Simulation summary

| compound | space group | system | theory | remark | result |
|---|---|---|---|---|---|
| W4Se5S3 | Cm, No. 8 | - | GLLB-SC | - | hole effective mass m_h* harmonically averaged over directions 0.831 m₀ |
| SnTiZrPb3O9 | Cm, No. 8 | - | mBJ | - | hole effective mass m_h* harmonically averaged over directions 0.839 m₀ |
| SnCdLi2S4 | I-42m, No. 121 | - | PBEsol+D3(BJ) | - | hole effective mass m_h* harmonically averaged over directions 0.536 m₀; Hill-averaged shear modulus G_H 14.99 GPa; E_Hill 40.50 GPa; single-crystal elastic constant C11 62.71 GPa; single-crystal elastic constant C12 46.60 GPa |
| Sr3Sb2O8 | R-3m, No. 166 | -2% equibiaxial strain in (0001) | DFT (PBEsol) | doubtful | hole effective mass m_h* harmonically averaged over directions 1.993 m₀ |
| In3Sc4N7 | I4/mmm, No. 139 | -1% equibiaxial strain in (001) | r2SCAN meta-GGA | - | hole effective mass m_h* harmonically averaged over directions 0.491 m₀; E_strain 3.085 meV atom⁻¹; mean biaxial stress (tension positive) -3.939 GPa |
| TiSOCl6 | P-1, No. 2 | - | r2SCAN+D3(BJ) | - | hole effective mass m_h* harmonically averaged over directions 2.540 m₀ |
| Pb2Cd3Se3TeS | Cm, No. 8 | - | DFT (PBEsol) | - | hole effective mass m_h* harmonically averaged over directions 0.614 m₀ |
| TiZr3O8 | P-43m, No. 215 | -2.4% equibiaxial strain in (001) | HSE06 hybrid DFT | doubtful: two programs disagree under PBEsol | hole effective mass m_h* harmonically averaged over directions 2.621 m₀ |